First-principles data

Crystal & Case & Theory & Remark & ΔE of ligand uptake [eV] \\
\hline
fluorine-terminated rutile SnO$_{2}$(110) at 9.3 F nm⁻² & reaction Sn(OiPr)* + F* + iPrOH(g) → Sn(OiPr)2* + HF(g) at a top Sn atom (originally bonded to 5 O and 1 F), surface area of 1.29 nm² per cell & r²SCAN+rVV10 & not checked against measurements; a state may be metastable; sensitive to the slab's thickness & 2.26 \\